DFT results

Q: What does BEEF-vdW give for tetragonal intermetallic Ta2Ru5Co (P4/mmm, #123) ((100) in-plane biaxial strain of -1.5%)?
A: The mean density of states in a window of roughly ±0.2 eV centred on EF is 1.152 states/eV per atom.

Task: estimate the rMS-RPBEl result for rhombohedral indium cobalt fluoride InCoF6 (R-3, #148) (remark: doubtful: the average over energy may be far from the value at the Fermi level itself, and can even change the other way).
Answer: mean density of states in a window of roughly ±0.2 eV centred on EF 0.642 states/eV per atom

Q: What does r2SCAN give for hexagonal Zr4C2SbS (P-6m2, #187)?
A: The mean density of states in a window of roughly ±0.2 eV centred on EF is 0.349 states/eV per atom.

Task: estimate the PBEsol result for MnIr3Al2 (P4/mmm) (remark: not the ground state).
Answer: mean density of states in a window of roughly ±0.2 eV centred on EF 0.401 states/eV per atom, spin polarisation in the vicinity of the Fermi level 81.62 %, highest spin magnetic moment among all atomic sites 3.551 μ_B, E_MCA (positive: easy axis, negative: easy plane) -0.574 meV atom⁻¹ and Ku -6.821 MJ/m³

Task: estimate the SOGGA result for tetragonal Sc2IrRuCo4C2 (I4/mmm, #139).
Answer: mean density of states in a window of roughly ±0.2 eV centred on EF 0.553 states/eV per atom, spin polarisation in the vicinity of the Fermi level -45.48 % and highest spin magnetic moment among all atomic sites 0.304 μ_B

Q: What does SOGGA give for tetragonal strontium manganese niobium oxide Sr2MnNbO6 (I4/m, #87) (remark: doubtful: it relaxed to a cell whose proportions differ from the given one's by over 8%)?
A: The mean density of states in a window of roughly ±0.2 eV centred on EF is 0.200 states/eV per atom, the spin polarisation in the vicinity of the Fermi level is -92.82 %, the highest spin magnetic moment among all atomic sites is 1.957 μ_B and the energy per atom referenced to the Fm-3m structure is 0.02 meV atom⁻¹.

Task: estimate the r2SCAN result for LuZrSi2 (Amm2).
Answer: mean density of states in a window of roughly ±0.2 eV centred on EF 0.387 states/eV per atom, mean carrier speed at the Fermi energy 4.290 10⁵ m/s, Hill shear modulus 82.22 GPa, Young's modulus E in the Hill approximation 201.6 GPa, Poisson's ratio νH in the Hill approximation 0.226 and polycrystalline longitudinal sound velocity 5.682 km/s

Q: What does PBEsol give for orthorhombic intermetallic UPt2 (Cmcm, #63)?
A: The mean density of states in a window of roughly ±0.2 eV centred on EF is 2.227 states/eV per atom, the spin polarisation in the vicinity of the Fermi level is 61.06 % and the highest spin magnetic moment among all atomic sites is 1.018 μ_B.

Q: What does r2SCAN give for trigonal intermetallic SrScAg2Ga2 (P-3m1, #164) (+2.25% uniaxial deformation along [0001])?
A: The mean density of states in a window of roughly ±0.2 eV centred on EF is 0.494 states/eV per atom, the total energy per atom referenced to zero strain is 3.054 meV atom⁻¹ and the uniaxial stress σ (positive in tension) is 1.900 GPa.

Task: estimate the r2SCAN result for orthorhombic intermetallic Ta2Mn3Al (Cmmm, #65) ((001) in-plane biaxial strain of -2.4%).
Answer: mean density of states in a window of roughly ±0.2 eV centred on EF 0.469 states/eV per atom, spin polarisation in the vicinity of the Fermi level -79.85 % and highest spin magnetic moment among all atomic sites 0.999 μ_B

Task: estimate the LDA result for hexagonal V2CSb (P6_3/mmc, #194) ((0001) in-plane biaxial strain of +3%).
Answer: mean density of states in a window of roughly ±0.2 eV centred on EF 1.006 states/eV per atom

Q: What does LDA give for tetragonal intermetallic Hf2MoPt (P4/mmm, #123)?
A: The mean density of states in a window of roughly ±0.2 eV centred on EF is 0.662 states/eV per atom and the mean carrier speed at the Fermi energy is 4.080 10⁵ m/s.